Computed values

Within PET-MAD-S 1.6 (machine-learned potential), a 2D form of ordered AlTa₀.₂₅Nb₀.₇₅Te₄ is found to have an enthalpy of mixing from the two-dimensional end members AlNbTe₄ and AlTaTe₄ of the same structure type of -15.21 meV atom⁻¹.